First-principles data

Crystal	Space group	Theory	Formation energy [eV/atom]
ScCuNiSn	F-43m	HSE	-0.55
Al4AsP3	P3m1	r2SCAN+D3(BJ)	-0.69
Pd10CdIn	C2/m	r²SCAN	-0.29
InAl3As3N	Pm	HSE	-0.44